First-principles data

crystal  symmetry  case  theory  result
cubic SrMoO₃  -  (211)-oriented surface  r2SCAN  work function 3.69 eV
Cs5 K1 O7 Ti2  No. 4  gap: HSE06  the Bethe-Salpeter equation (on r²SCAN's bands, from HSE06's gap)  photon energy of the first bright exciton (counted from HSE06's gap) 3.95 eV
Ba2 S3 Zn1  No. 62  -  r2SCAN  density-of-states mass of the electrons 0.69 mₑ; density-of-states mass of the holes 1.87 mₑ; electrons' least distance to the next band, among the states near their edge 0.19 eV; electron mass in the lightest direction 0.31 mₑ; electron mass in the heaviest direction 1.13 mₑ; distance from the electrons' edge to the other spin's 0.00 eV
Ga1 O4 Ta1  No. 30  -  an optimally tuned hybrid (PBE-based, with a spin-orbit correction)  calculated excess of the least direct gap over the band gap, by the optimally tuned hybrid 0.17 eV
Br2 N1 Y2  No. 164  -  r2SCAN  width of the hyperbolic range of photon energy 0.91 eV; chroma C* 14; lightness L* 44; redness a* 11; yellowness b* -10; least plasma energy over polarisations 0.49 eV
K4 Mg1 Pt1 S4  No. 49  -  HSE06  net moment 0.00 μB per atom
Ge3 Y1  No. 65  -  r2SCAN  energy of formation -0.47 eV per atom
Bi2 O1 Se2  No. 129  -  r2SCAN  net moment 0.00 μB per atom
In2 O4 W1  No. 164  -  HSE06  calculated band gap 3.09 eV
Ba4 K2 O24 Sb2 Sn7  No. 2  temperature: 300  Boltzmann equation in PET-MAD, on a structure that the potential relaxed and DFT didn't  mean lattice thermal conductivity at 300 K by the Boltzmann equation in a learned potential 3.34 W/(m K); lattice thermal conductivity in its best direction at 300 K by the Boltzmann equation in a learned potential 4.82 W/(m K); lattice thermal conductivity in its worst direction at 300 K by the Boltzmann equation in a learned potential 1.80 W/(m K); ratio of the best direction's lattice thermal conductivity to the worst's at 300 K by the Boltzmann equation in a learned potential 2.68; mean lattice thermal conductivity with one isotope of each element at 300 K by the Boltzmann equation in a learned potential 3.37 W/(m K); mean width of the phonons, as a share of their frequency, at 300 K by the Boltzmann equation in a learned potential 1.83 %
In2 Mo1 S2  No. 194  -  r²SCAN, from the Fermi surface  mean plasma frequency 6.37 eV
Al12 Cu12 Li5  No. 217  wavelength: 1240, thickness: 10  r²SCAN, from the optical spectrum  plasma energy of the free electrons 3.43 eV